Simulation summary

1. NiAgGa4 [P4/mmm], -2% uniaxial strain along [001]: DFT-r2SCAN (remark: doubtful) energy relative to the unstrained cell 0.982 meV/atom
2. TiMoSe4 [Cm]: r²SCAN-L (remark: doubtful: it includes the strain energy of another functional's geometry) formation energy -0.84 eV/atom
3. ReRuFeAl [F-43m]: optPBE-vdW (remark: without LO-TO splitting) highest zone-center phonon frequency 305 cm-1
4. Hf2VS2Se4 [Cm]: HSE06+D3(BJ) largest spin moment on one atom 1.710 μB